Calculated properties

At the PBEsol level, O$_{4}$SiTi (010) [Cmmm] (9.4 Å thick film) shows a γ$_{surf}$ of 1.27 J m⁻².
According to RPBE, the (110) surface of Cr [Im-3m] (16.1 Å film) (remark: doubtful) has a γ$_{surf}$ of 3.18 J m⁻². Experimentally, Cr (Im-3m) has a mean surface energy of 2.3 J/m² (solid at melting point).
At the MACE-MPA-0 (machine-learned potential) level, FeNi (100) [P4/nmm] (6.2 Å thick film) shows a γ$_{surf}$ of 2.55 J m⁻².
At the PBE level, α-quartz O$_{2}$Si (0001) (5.5 Å thick film) shows a γ$_{surf}$ of 2.21 J m⁻². Experimentally, O2Si (quartz, P3121) has a mean surface energy of 0.78 J/m² (powder).